Simulation summary

Crystal  Space group  Case  Theory  Remark  Result
Ti4V  I4/m  -  r2SCAN  -  near-Fermi-level density of states (DOS, window half-width ≈ 0.4 eV) 1.841 states/eV per atom
CoNiAu2Cu2In2  Pmmm  2 + 2 superlattice  HSE06  not the ground state  near-Fermi-level density of states (DOS, window half-width ≈ 0.4 eV) 0.271 states/eV per atom; spin polarization ratio near the Fermi energy -6.80 %; largest local magnetic moment (spin contribution) 2.027 μ_B
CuGeAsS  R3m  -  r2SCAN  -  near-Fermi-level density of states (DOS, window half-width ≈ 0.4 eV) 0.089 states/eV per atom
Ti3SnN  Cmcm  -  OFR2  -  near-Fermi-level density of states (DOS, window half-width ≈ 0.4 eV) 0.625 states/eV per atom
rock-salt hafnium(III) nitride  -  -  SCAN  -  near-Fermi-level density of states (DOS, window half-width ≈ 0.4 eV) 0.287 states/eV per atom
SrInBi2  P4/mmm  -  mTASK  -  near-Fermi-level density of states (DOS, window half-width ≈ 0.4 eV) 0.340 states/eV per atom
ordered Mo0.5W0.5Pt2  Pmmn  2 + 2 superlattice  r2SCAN  -  near-Fermi-level density of states (DOS, window half-width ≈ 0.4 eV) 0.533 states/eV per atom
lautite (CuAsS)  -  -  AM05  -  near-Fermi-level density of states (DOS, window half-width ≈ 0.4 eV) 0.075 states/eV per atom